r2SCAN molecular dynamics gives one impact of a neutral 25 eV He atom on pristine tungsten (100) surface (perpendicular impact on a slab at 0 K, lateral offsets of 0.55 Å from an uppermost W and 1.49 Å from W lying 1.5 Å below the top, depth positive below the highest host atom) (remark: one trajectory, not a mean) an E$_{k}$(projectile) at t = 13.1 fs of 22.04 eV, an E$_{k}$(projectile) at t = 17.1 fs of 23.15 eV, an E$_{k}$(projectile) at t = 22.9 fs of 23.40 eV, an E$_{k}$(projectile) at t = 28.7 fs of 23.77 eV and an E$_{k}$(projectile) at t = 32.5 fs of 23.80 eV.